Simulation summary

oxidative addition reaction Ir(CH$_{2}$CHCH$_{2}$)(CO)$_{3}$ + Si$_{2}$H$_{6}$ → Ir(CH$_{2}$CHCH$_{2}$)(SiH$_{3}$)$_{2}$(CO)$_{3}$ in the gas phase by ωB97X-D3(BJ) → Si–Si distance of the broken bond in the product 3.10 Å, MBO of the cleaved Si–Si bond in the product 0.18, Ir-Si distance (shorter new bond in the product) 2.41 Å, Ir-Si Mayer bond order (shorter new bond in the product) 0.70, Ir-Si distance (longer new bond in the product) 2.42 Å, Ir-Si Mayer bond order (longer new bond in the product) 0.70
amorphous InGaZnO$_{4}$, In atom (bonded to 6 O; 3.55 Å from the defect) at an O vacancy holding one H (charge +1; as H on metal; the missing O was bonded to 2 In, 1 Ga and 1 Zn; nearest metals In at 2.0 Å, Zn at 2.1 Å, Ga at 2.2 Å, In at 2.8 Å and Zn at 3.2 Å) by r²SCAN (remark: such values missed their lab check, which had only other elements; a learned potential made the glass) → ¹¹⁵In NQCC (C_Q) -231 MHz, η (EFG) 0.46